Calculated properties

B solute at the Σ5(001) twist GB in bcc W (interstitial dopant, areal concentration 1.0×10¹⁸ m⁻²) was studied in LAK + Landauer transport (remark: the same calculation in r2SCAN missed its lab check on pure metals' clean boundaries; may not be converged), where its additional specific resistance due to the solute equals -0.25 fΩ m², its ASR (area-specific resistance) equals 2.05 fΩ m², its mean electron reflectivity equals 61.5 % and its area-normalised Landauer conductance, G/A equals 0.3005 ×10¹⁵ S/m².
tungsten on the Al sublattice at the Σ5 (310)[001] symmetric tilt grain boundary in L1₂-ordered Al3Sc (solute coverage 1.89 atoms/nm²) was studied in r2SCAN + Landauer transport (remark: this method missed its lab check on pure metals' clean boundaries; may not be converged), where its additional specific resistance due to the solute equals -0.030 fΩ m², its ASR (area-specific resistance) equals 1.76 fΩ m², its mean electron reflectivity equals 50.5 % and its area-normalised Landauer conductance, G/A equals 0.2865 ×10¹⁵ S/m².